DFT results

r2SCAN + Boltzmann transport gives Si-terminated fluorite CoSi2(111) with 8.2 C atoms per nm², deposited at random and annealed (mean of 2 samples, cut with its top layer 0.77 Å above the next (Co) layer, 147 Å² surface cell) (remark: this method missed its lab check on pure metals) a non-specularity 1 − p of electron scattering (0 if specular) of 0.798 and a thickness-normalized surface resistivity contribution, Δρ·t per surface, thick film of 15.07 μΩ cm nm.
r2SCAN + Boltzmann transport gives clean, flat face-centered cubic Rh(210) surface (1×1 surface unit cell) (remark: this method missed its lab check) a non-specularity 1 − p of electron scattering (0 if specular) of 0.884, a (ρ_film − ρ_0)·t/2 for a thick film with two identical surfaces, averaged over current directions of 5.56 μΩ cm nm, a Δρ·d per surface, thick-film limit, I ∥ [001] of 6.03 μΩ cm nm, a Δρ·d per surface, thick-film limit, I ∥ [1-20] of 5.09 μΩ cm nm, a drift-momentum loss fraction 1 − p on electron scattering, as calculated before relaxation (specular = 0) of 0.886 and an excess resistivity × film thickness per surface, thick-film limit, assuming completely diffuse surface scattering of 6.30 μΩ cm nm.
LAK + Boltzmann transport predicts that fcc Al(111) surface with one Cl adatom per surface cell (slab supercell with a 111 Å² surface area per side) (remark: the same calculation in r2SCAN missed its lab check) has a non-specularity 1 − p of electron scattering (0 if specular) of 0.499, a thickness-normalized surface resistivity contribution, Δρ·t per surface, thick film of 4.82 μΩ cm nm, a diffuse scattering cross section per defect of 2.4 Å² and a rise in ρd above the clean-surface value, normalised to one defect per nm² of 0.23 μΩ cm nm.
r2SCAN + Boltzmann transport gives Al-terminated CsCl-type NiAl(100) with one adsorbed C atom per cell (131 Å² surface cell) (remark: this method missed its lab check on pure metals) a non-specularity 1 − p of electron scattering (0 if specular) of 0.434, a thickness-normalized surface resistivity contribution, Δρ·t per surface, thick film of 4.93 μΩ cm nm, a diffuse scattering cross section per defect of 54.0 Å² and a rise in ρd above the clean-surface value, normalised to one defect per nm² of 6.14 μΩ cm nm.